Within r2SCAN, silicon-site antimony in AuAg2SiSe4 (space group I-42m, #121) (sublattice concentration 1/4) is found to have an energy of substitution of 1.00 eV.
a (1 0 0)-oriented VNi2Ga surface (space group I4/mmm, #139) (5.9 Å slab) was studied in HSE06, where its near-Fermi-level density of states (DOS, window half-width ≈ 0.2 eV) equals 0.540 states/eV per atom.
Within r2SCAN, the (100) surface of BaMnAs2O8 (space group C2/m) (4.0 Å film) (remark: not the ground state) is found to have an average nearest-neighbor distance of 1.797 Å, a distance between the top and bottom atomic planes of the slab of 3.267 Å and a min. internuclear distance of 1.650 Å.
Within optB88-vdW, Zn substituting for In (next to 4 As) in In2PAs (space group Pmn21) (1 in 16) (remark: doubtful: it includes the strain energy of another functional's geometry) is found to have an energy of substitution of 0.62 eV.
Ta3C2 (space group R-3c) was studied in LDA, where its near-Fermi-level density of states (DOS, window half-width ≈ 0.2 eV) equals 0.480 states/eV per atom.
Germanium-site bismuth (5-fold site) in BaPtGe3 (space group I4mm, #107) (sublattice concentration 1/15) was studied in r²SCAN+SOC, where its near-Fermi-level density of states (DOS, window half-width ≈ 0.4 eV) equals 0.317 states/eV per atom.
A neutral silver vacancy in AuAg2 (space group I4/mmm, #139) (27-atom simulation cell) was studied in PBEsol, where its near-Fermi-level density of states (DOS, window half-width ≈ 0.4 eV) equals 0.247 states/eV per atom.
The (100) surface of TiNbMoCo (space group Imm2) (9.6 Å film) was studied in PBEsol, where its surface energy σ equals 2.75 J m⁻².
Within PBEsol, the (010) surface of Bi3AsSe3 (space group P21/m) (4.2 Å film) is found to have a surface energy σ of 0.28 J m⁻².
Within LDA+U, GdNbO4 (space group C2/c, #15) is found to have a maximum spin magnetic moment on a single atom of 6.858 μ_B.
Within rMS-RPBEl, a (11-20)-oriented NaZr2AsTe2 surface (space group R-3m, #166) (5.9 Å slab) is found to have a calculated bandgap of 0.00 eV.
HfZr3C2N2 (space group C2/m, #12) was studied in PET-OMat-S (machine-learned potential), where its volume per atom equals 12.5 Å^3/atom.
Al5P3As2 (space group Cm) was studied in PET-OMat-S (machine-learned potential), where its volume per atom equals 21.9 Å^3/atom.
Within PBEsol, a (1 1 0)-oriented LaScZn2 surface (space group P4/mmm, #123) (7.3 Å slab) is found to have a near-Fermi-level density of states (DOS, window half-width ≈ 0.2 eV) of 1.009 states/eV per atom.
Within LDA, a freestanding sheet of Ti2Sn3SSe9 (space group Cm, #8) (1 ML) is found to have a near-Fermi-level density of states (DOS, window half-width ≈ 0.2 eV) of 0.200 states/eV per atom.
Within HSE12s, silver-site cadmium (next to 8 Ag and 4 Sn) in Ag7In2Ga2Sn (space group Cmmm, #65) (sublattice concentration 1/14) is found to have a near-Fermi-level density of states (DOS, window half-width ≈ 0.4 eV) of 0.278 states/eV per atom.